Calculated properties

Cs₂ScAgF₆ in Fm3̄m, No. 225 by HSE06 => calculated Eg (direct) 5.959 eV
Ti4Pt4GeSi3 in R3m, neutral Pt-on-Ti antisite (site 1 of 4), 36-atom cell by HSE06 => calculated energy gap between occupied and unoccupied states 0.606 eV
Hf₂Nb₃C₂N₃(100) slab in C2/m, No. 12, d_slab = 9.2 Å by optB88-vdW (remark: doubtful: it includes the strain energy of another functional's geometry) => surface energy σ 3.9 J m⁻²
LaNiCu₂(001) slab in P1̄, No. 2, d_slab = 12.0 Å by AM05 => workfunction 3.4 eV